Calculated properties

[rev-vdW-DF2] reaction Rh(Me-amd)(CO)2* → Rh(Me-amd)(CO)* + CO* on Rh(111) precovered with 5.7 NH per nm², 1.57 nm² cell, Me-amd: N,N'-dimethylacetamidinate: rhodium-carbon distance in the activated complex (bond being broken) = 2.28 angstrom, abs(ν_imag) at the TS, rigid slab = 17 cm-1, net atomic Bader charges summed over the adsorbate in the transition state = -0.48 e, zero-point vibrational energy correction to the forward reaction barrier = -0.04 eV